Simulation summary

| Crystal | Space group | System | Theory | Result |
|---|---|---|---|---|
| SnHgCu2SSe3 | Cm, #8 | Ge_Sn center, 1 in 4 | BEEF-vdW | calculated energy separation between the highest filled and lowest empty states 0.000 eV |
| Ti2Si5C7 | R3m, #160 | N_C center (site 6 of 7), 14.3% N | DFT-HSE06 | calculated energy separation between the highest filled and lowest empty states 0.000 eV |
| In2NAs | P1, #1 | V_N⁰ center (site 2 of 3), 24-atom cell | DFT-HSE06 | calculated energy separation between the highest filled and lowest empty states 0.000 eV |
| In2ZnSiO6 | R-3, #148 | Fe_Si center, 1 in 4 | DD-RSH-CAM | calculated energy separation between the highest filled and lowest empty states 4.066 eV; total spin moment ms of the cell 2 μ_B; largest local spin magnetic moment μ_spin 2.495 μ_B |